{"compound": "La2NiN", "space_group": "Cmcm", "method": "DFT (r2SCAN)", "states at the Fermi level [per eV per atom]": 0.50}
{"compound": "UAm3O7", "space_group": "Cmcm", "method": "r2SCAN+U", "effective density of valence states at 300 K [per cm³]": 1.1e+20, "distance to the next valence band of its spin [eV]": 0.07, "distance to the valence top of the other spin [eV]": 2.68}
{"compound": "Hf3Ta3FeGa2", "space_group": "P-62m", "method": "DFT (r2SCAN)", "field gradient Vzz (Hf) [×10²¹ V/m²]": 18.5, "field gradient's asymmetry (Hf)": 0.62, "quadrupole coupling size (Hf) [MHz]": 1511, "highest NQR line (Hf) [MHz]": 311, "field gradient Vzz (Ta) [×10²¹ V/m²]": -10.0, "field gradient's asymmetry (Ta)": 0.77}
{"compound": "Rb3TeF", "space_group": "Pm-3m", "method": "r2SCAN+rVV10 shifted to the HSE06 gap", "onset of direct absorption at 10 per μm [eV]": 3.76, "direct absorption at 589 nm [per μm]": 0.00, "efficiency of an ideal solar cell 0.5 μm thick by direct absorption [%]": 2.9}
{"compound": "RbUI6", "space_group": "C2/m", "method": "r2SCAN+rVV10", "net magnetic moment [μB per atom]": 0.00}
{"compound": "MgIr5Ga4", "space_group": "P4/mmm", "method": "DFT (r2SCAN)", "interband ε2 (0.5 eV)": 29, "interband ε2 (0.75 eV)": 23, "interband ε2 (1 eV)": 21, "interband ε2 (1.25 eV)": 22, "interband ε2 (1.5 eV)": 22, "interband ε2 (2 eV)": 16}
{"compound": "TaPd2Pt4", "space_group": "C2/m", "method": "DFT (r2SCAN)", "remark": "metallic, and in good metals electrons carry most of the heat", "bulk over shear modulus": 3.01, "longitudinal sound speed [km/s]": 4.48, "transverse sound speed [km/s]": 2.15, "mean sound speed [km/s]": 2.42, "Debye temperature [K]": 290, "minimum lattice thermal conductivity [W/(m K)]": 0.79}
{"compound": "Ca3Ga4Ge2", "space_group": "P-62m", "method": "DFT (r2SCAN)", "states at the Fermi level per eV per atom of its element (Ca 3d)": 0.27, "states at the Fermi level per eV per atom of its element (Ga 4s)": 0.13, "states at the Fermi level per eV per atom of its element (Ga 4p)": 0.28, "states at the Fermi level per eV per atom of its element (Ge 4s)": 0.051, "states at the Fermi level per eV per atom of its element (Ge 4p)": 0.27}
{"compound": "ScHfZrIn", "space_group": "P4/nmm", "method": "DFT (r2SCAN)", "electrons per atom (filled shells, In 5s)": 1.1, "band centre from the Fermi level (filled shells, In 5s) [eV]": -6.16, "electrons per atom (filled shells, In 5p)": 2.6, "band centre from the Fermi level (filled shells, In 5p) [eV]": -2.32}
{"compound": "CsUTaS6", "space_group": "P312", "method": "hybrid DFT (HSE06)", "computed least direct gap [eV]": 1.93, "computed band gap with spin-orbit coupling [eV]": 1.67, "computed least direct gap with spin-orbit coupling [eV]": 1.67}
{"compound": "MnGe(SO4)3", "space_group": "R3c", "method": "r2SCAN+U", "computed least direct gap [eV]": 2.62}
{"compound": "Rb2NaCrH6", "space_group": "Fm-3m", "method": "DFT (r2SCAN)", "mean electron effective mass [electron masses]": 0.92}
{"compound": "C6H4Ag2N4", "space_group": "P21/c", "method": "r2SCAN+rVV10 shifted to the HSE06 gap", "onset of direct absorption at 1 per μm [eV]": 3.63, "computed onset above band gap [eV]": 0.21, "onset of direct absorption at 10 per μm [eV]": 3.91, "direct absorption at 589 nm [per μm]": 0.00, "efficiency of an ideal solar cell 0.5 μm thick by direct absorption [%]": 0.9}
{"compound": "WRuIr6", "space_group": "P4/mmm", "method": "DFT (r2SCAN)", "permittivity at 633 nm (ε1)": -7.1, "permittivity at 633 nm (ε2)": 39}
{"compound": "Sc3Ni7P4", "space_group": "C2/m", "method": "DFT (r2SCAN)", "mean Bader basin volume (Sc) [Å³]": 9.8, "mean Bader basin volume (Ni) [Å³]": 11.9, "mean Bader basin volume (P) [Å³]": 16.1}
{"compound": "MgCoNi", "space_group": "Imma", "method": "DFT (r2SCAN)", "unscreened plasma energy of free electrons [eV]": 5.66, "least unscreened plasma energy over polarisations [eV]": 5.06, "lowest plasmon [eV]": 11.96, "plasmonic quality −ε1/ε2 at 633 nm": 0.59, "sunlight absorbed by an opaque piece [%]": 32, "daylight through a 10 nm film [%]": 25}